Calculations on CoNiK₂Cl₆ in P4/mmm with r2SCAN+U+rVV10 yield an E_form of -1.5 eV atom⁻¹.

With r²SCAN, we obtain for MnCs₂Br₅ in P4/mmm an E_form of -1.6 eV atom⁻¹.

Calculations on inverse spinel magnesium orthostannate in Imma with r²SCAN yield an E_form of -2.5 eV atom⁻¹.

Calculations on Mn₄CaBaAs₄ in P4/mmm with r²SCAN yield an E_form of -0.9 eV atom⁻¹.

Calculations on Zr3S4 in Pm-3m with r2SCAN+rVV10 yield an E_form of -1.7 eV atom⁻¹.

With r2SCANh, we obtain for Na₂LiScO₂N₆ in Cm an E_form of -1.1 eV atom⁻¹.

With r²SCAN, we obtain for TiCr₂O₈ in C2/m (non-spin-polarized) an E_form of -2.1 eV atom⁻¹.

With r²SCAN, we obtain for Sc2ZrS5 in C2/m an E_form of -2.0 eV atom⁻¹.

Calculations on CuCsF₄ in P4/mmm with r²SCAN yield an E_form of -2.2 eV atom⁻¹.

Calculations on Cs3Cu2Br5 in P21/m with r2SCAN+rVV10 yield an E_form of -1.4 eV atom⁻¹.

With r²SCAN, we obtain for LaCeRu4 in F-43m an E_form of -0.2 eV atom⁻¹.

With GGA-PBE, we obtain for Be₂Rh₃U in P6/mmm an E_form of -0.5 eV atom⁻¹.

Calculations on MgCaCs₂F₆ in Fm-3m with GGA-PBE yield an E_form of -3.3 eV atom⁻¹.

With r2SCAN+rVV10, we obtain for Au₂NaKO₄ in P2/m an E_form of -0.9 eV atom⁻¹.

Calculations on Fe₄Br₃F₅ in P1 with r2SCAN+rVV10 yield an E_form of -1.7 eV atom⁻¹.

With HSEsol, we obtain for InCa₂NaS₄ in Cmmm an E_form of -1.7 eV atom⁻¹.

Calculations on As₄TeSeS₃ in P-1 with r2SCAN+D4 yield an E_form of -0.1 eV atom⁻¹.

With GGA-PBE, we obtain for Sn₂PdFeNb₂ in I-42d an E_form of -0.3 eV atom⁻¹.

Calculations on Ni₄Co₃H₃ in R3 with r²SCAN yield an E_form of 0.1 eV atom⁻¹.

With r2SCAN+U, we obtain for BeFe(BF4)F3 in P1 an E_form of -3.0 eV atom⁻¹.

With r2SCAN+rVV10, we obtain for OsPS in P2₁/c an E_form of -0.7 eV atom⁻¹.

With rev-vdW-DF2, we obtain for CsSnF₃ (cesium tin fluoride) in Pmmn an E_form of -2.6 eV atom⁻¹.

With r2SCAN+rVV10, we obtain for YRbTeS in P-3m1 an E_form of -1.9 eV atom⁻¹.

Calculations on Cr₃O₄F₂ in P4₂/mnm with r2SCAN+rVV10 yield an E_form of -2.6 eV atom⁻¹.